Simulation summary

vacant N site near the boundary between Al2O3 and GaN(0001) (4.1 Å inside GaN from its Ga-polar (0001) interface with Al2O3 (interface 1), bonded to 4 Ga) was studied in TASK (remark: one site in one model; one charge is only metastable; the same calculation in HSE06 missed its lab check), where its E_t − E_v (+3/+1), GaN equals -0.06 eV and its E_t − E_v (+2/+1), GaN equals -0.14 eV.